Calculated properties

* Sr2ZnP2 [Ibam], O on P's site, in the growth that favours it most: r2SCAN+rVV10 with HSE06 band edges defect formation energy E^f for a mid-gap Fermi level 1.85 eV
* Sc2Te3 [Fddd], Mg on Sc's site, site 16g at 0.12 0.12 0.37, in the growth that favours it most: r2SCAN+rVV10 with HSE06 band edges defect formation energy E^f for a mid-gap Fermi level 0.17 eV
* orthorhombic SiP [Cmc2_1, no. 36], Ge_P center, site 4a at 0 0.0 0.64, in the growth that favours it most: r2SCAN+rVV10 with HSE06 band edges defect formation energy E^f for a mid-gap Fermi level 1.01 eV
* pyrochlore La2Hf2O7 [Fd-3m, no. 227], Hf_i center, in the growth that favours it most: r2SCAN with HSE06 band edges (remark: further charges may be stable) defect formation energy E^f for a mid-gap Fermi level -0.79 eV
* BaAl2O(BO3)2 [R32, no. 155], K_Ba center, in the growth that favours it most: r2SCAN with HSE06 band edges (remark: further charges may be stable) defect formation energy E^f for a mid-gap Fermi level 0.06 eV
* BaNbSbO6 [P-31c], Si on Sb's site, in the growth that favours it most: r2SCAN with HSE06 band edges (remark: further charges may be stable) defect formation energy E^f for a mid-gap Fermi level 1.88 eV
* Cu2CdGeSe2S2 [Fmm2, no. 42], Mg_Cu center, in the growth that favours it most: r2SCAN with HSE06 band edges defect formation energy E^f for a mid-gap Fermi level 0.56 eV
* CuIn$_3$P$_2$Te$_2$ [P$\bar{4}$m2, No. 115], substitutional Nd on the In site, 2f site at (0.5, 0.5, 0.26), at the chemical potential limit giving the lowest defect formation energy: r2SCAN+rVV10 with HSE06 band edges defect formation energy E^f for a mid-gap Fermi level 1.77 eV
* Ba3TiS5 [I4/mcm, no. 140], La_Ba center, site 8h at 0.16 0.66 0, in the growth that favours it most: r2SCAN+rVV10 with HSE06 band edges (remark: further charges may be stable) defect formation energy E^f for a mid-gap Fermi level -0.30 eV
* monoclinic SiAs, Ge_As center, site 4i at 0.33 0 0.33, in the growth that favours it most: r2SCAN+rVV10 with HSE06 band edges defect formation energy E^f for a mid-gap Fermi level 0.64 eV
* ZnWO3F2 [Cmcm], V on Zn's site, in the growth that favours it most: r2SCAN with HSE06 band edges (remark: further charges may be stable) defect formation energy E^f for a mid-gap Fermi level -1.30 eV
* hexagonal-diamond Ge [P63/mmc], Al on Ge's site, in the growth that favours it most: r2SCAN with HSE06 band edges defect formation energy E^f for a mid-gap Fermi level -0.08 eV
* InAlP2 [P-4m2, no. 115], Si_Al center, in the growth that favours it most: r2SCAN with HSE06 band edges (remark: further charges may be stable) defect formation energy E^f for a mid-gap Fermi level 0.28 eV
* antiperovskite Mg3BiN, O_Bi center, in the growth that favours it most: r2SCAN with HSE06 band edges defect formation energy E^f for a mid-gap Fermi level 2.39 eV
* chalcopyrite BeSnAs2, Sn_Be center, in the growth that favours it most: r2SCAN with HSE06 band edges (remark: further charges may be stable) defect formation energy E^f for a mid-gap Fermi level 1.22 eV
* Li3BS3 [Pnma, no. 62], Mg_Li center, site 4c at 0.0 0.25 0.05, in the growth that favours it most: r2SCAN with HSE06 band edges (remark: further charges may be stable) defect formation energy E^f for a mid-gap Fermi level 0.97 eV
* GeSiS3 [P2_1/c, no. 14], N_S center, site 4e at 0.22 0.53 0.44, in the growth that favours it most: r2SCAN+rVV10 with HSE06 band edges defect formation energy E^f for a mid-gap Fermi level 1.44 eV
* HfSiO4 [I4_1/amd, no. 141], Mo_Si center, in the growth that favours it most: r2SCAN with HSE06 band edges defect formation energy E^f for a mid-gap Fermi level 2.60 eV
* Y2(CN2)3 [R-3c], interstitial Li, in equilibrium with the phases into which the crystal would decompose: r2SCAN with HSE06 band edges (remark: further charges may be stable) defect formation energy E^f for a mid-gap Fermi level 0.10 eV
* Ca8AsP3I4 [R-3m], Li on Ca's site, site 18h at 0.16 0.84 0.6, in the growth that favours it most: r2SCAN+rVV10 with HSE06 band edges (remark: further charges may be stable) defect formation energy E^f for a mid-gap Fermi level 0.58 eV
* 2H-YCuO2 [P6_3/mmc, no. 194], Y_i center, in the growth that favours it most: r2SCAN with HSE06 band edges defect formation energy E^f for a mid-gap Fermi level 6.59 eV
* Ca2MgO3 [P-3m1, no. 164], Mg_Ca center, in the growth that favours it most: r2SCAN with HSE06 band edges defect formation energy E^f for a mid-gap Fermi level 0.28 eV
* C13H8AgF3N2O3S2 [P-1, no. 2], V_O center, site 2i at 0.29 0.53 0.64, in equilibrium with the phases into which the crystal would decompose: r2SCAN+rVV10 with HSE06 band edges defect formation energy E^f for a mid-gap Fermi level 0.70 eV
* Cd4SeS3 [R3m, no. 160], Nd_Cd center, site 3a at 0 0 0.5, in the growth that favours it most: r2SCAN+rVV10 with HSE06 band edges defect formation energy E^f for a mid-gap Fermi level 0.65 eV